EuPtSi (P2$_1$3, #198)
functional: DFT (r2SCAN)
crystallographic density D$_x$: 9.42 g cm⁻³
formation energy ΔE$_{cp}$ relative to the most competing phases: -127 meV atom⁻¹
atomization energy per atom: 5.32 eV atom⁻¹
N(E$_F$): 0.50 per eV per atom

Mo$_2$GaC MAX phase
functional: DFT (r2SCAN)
crystallographic density D$_x$: 8.58 g cm⁻³
formation energy ΔE$_{cp}$ relative to the most competing phases: 46 meV atom⁻¹
atomization energy per atom: 5.55 eV atom⁻¹
N(E$_F$): 0.54 per eV per atom
experiment: density = 8.79 g/cm³ (theoretical density from lattice parameters)

AcPdP (Immm)
functional: DFT (r2SCAN)
crystallographic density D$_x$: 8.76 g cm⁻³
atomization energy per atom: 4.88 eV atom⁻¹
N(E$_F$): 0.266 per eV per atom

DyPtP (P-6m2)
functional: DFT (r2SCAN)
crystallographic density D$_x$: 11.39 g cm⁻³
formation energy ΔE$_{cp}$ relative to the most competing phases: -72 meV atom⁻¹
N(E$_F$): 0.36 per eV per atom

B8 magnesium telluride
functional: DFT (r2SCAN)
crystallographic density D$_x$: 4.79 g cm⁻³
atomization energy per atom: 2.99 eV atom⁻¹
experiment: MgTe (phase not stated): cohesive energy = 132 kcal/mol, or 2.86 eV per atom (four-coordinate structure); MgTe (wurtzite, P63mc): density = 3.85 g/cm³

LuHSe (P4/nmm, #129)
functional: r²SCAN+rVV10
crystallographic density D$_x$: 9.06 g cm⁻³
formation energy ΔE$_{cp}$ relative to the most competing phases: 121 meV atom⁻¹
atomization energy per atom: 4.68 eV atom⁻¹

Ta2NbCl7 (I4/m)
functional: r²SCAN+rVV10
crystallographic density D$_x$: 5.26 g cm⁻³
formation energy ΔE$_{cp}$ relative to the most competing phases: 76 meV atom⁻¹
atomization energy per atom: 4.76 eV atom⁻¹

Cs$_2$Ag$_2$SnS$_4$ (Pccm, #49)
functional: DFT (r2SCAN)
crystallographic density D$_x$: 4.71 g cm⁻³
atomization energy per atom: 3.24 eV atom⁻¹
experiment: Cs2Ag2SnS4 (orthorhombic): density = 4.796 g/cm³ (calculated from X-ray cell)